- clean 2×1-reconstructed Si(001) surface, band of the symmetric Ge-H stretch of GeH3 bonded to Ge (one mode per cell) at the reacting site after the step GeH4(g) → GeH3* + H* (at neighbouring atoms of two dimers in one row (bare Ge and bare Ge)), 2.4 nm² supercell: DFT-PBEsol (remark: the product may have lower forms) harm. freq. 2071 cm^-1